Computed values

[hybrid DFT (HSE06)] SrAu6Ga2 in C2/m, neutral Sr vacancy, 36-atom cell, from the pure elements (remark: doubtful: it includes the strain energy of another functional's geometry): E_form = 3.47 eV
[DFT (LDA)] Bi2BrS4Sc in C2/m, neutral sulfur on the bismuth site, 48-atom host supercell, chemical potentials taken from the elemental phases (remark: doubtful: it includes the strain energy of another functional's geometry): E_form = 2.58 eV
[MS0] Ge7Si2Sn3 in Cm, neutral vacancy on the tin sublattice (site 2 of 3), 36-atom host supercell, chemical potentials taken from the elemental phases (remark: doubtful: it includes the strain energy of another functional's geometry): E_form = 2.71 eV
[LAK] rutile HfO2, neutral oxygen self-interstitial, 24-atom supercell, Hf-rich conditions (remark: doubtful: it includes the strain energy of another functional's geometry): E_form = 7.56 eV
[PET-MAD-S 1.6 (machine-learned potential)] Hf2Cr3Al in R-3m, neutral Al-on-Hf antisite, 24-atom cell, from the pure elements: E_form = 0.56 eV
[r2SCAN+SOC] PtSbAs in P213, neutral As-on-Pt antisite, 48-atom cell, from the pure elements (remark: doubtful: it includes the strain energy of another functional's geometry): E_form = 2.89 eV
[DFT-PBEsol] Ag6AuPd in P-6m2, neutral silver self-interstitial, 24-atom host supercell, chemical potentials taken from the elemental phases: E_form = 3.23 eV
[SG4] Al4Cu3Pt2 in P2/m, neutral vacancy on the copper sublattice (next to 5 Al, 2 Cu and 3 Pt), 36-atom host supercell, chemical potentials taken from the elemental phases (remark: doubtful: it includes the strain energy of another functional's geometry): E_form = 0.51 eV